compound & system & theory & remark & result \\
\hline
unsupported 8-cation-layer (101) slab cleaved from ferroelectric o-HfO$_{2}$ (Pca21) & polar c axis, 1 O replaced by N on the positive surface and as many H⁺ adsorbed on the negative surface per 36 Å² cell & r2SCAN+rVV10 & not checked against measurements & interplanar spacing of cation planes 1 and 2, indexed from the surface the polarization points toward 1.686 Å; interplanar spacing of cation planes 2 and 3, indexed from the surface the polarization points toward 1.812 Å; interplanar spacing of cation planes 3 and 4, indexed from the surface the polarization points toward 1.836 Å; interplanar spacing of cation planes 4 and 5, indexed from the surface the polarization points toward 1.821 Å; interplanar spacing of cation planes 5 and 6, indexed from the surface the polarization points toward 1.785 Å; interplanar spacing of cation planes 6 and 7, indexed from the surface the polarization points toward 1.912 Å \\
free-standing (100) slab of tetragonal (P42/nmc) ZrO$_{2}$ with 8 cation layers & orientation given for a 3.6 × 3.6 × 5.2 Å bulk cell, each surface carrying 5 adsorbed H$_{2}$O per 37 Å² & r2SCAN+rVV10 & not checked against measurements & mean interplanar spacing of cation planes 1 and 2 over both film surfaces, indexed from each surface inwards 1.696 Å; mean interplanar spacing of cation planes 2 and 3 over both film surfaces, indexed from each surface inwards 1.847 Å; mean interplanar spacing of cation planes 3 and 4 over both film surfaces, indexed from each surface inwards 1.760 Å; mean interplanar spacing of cation planes 4 and 5 over both film surfaces, indexed from each surface inwards 1.833 Å \\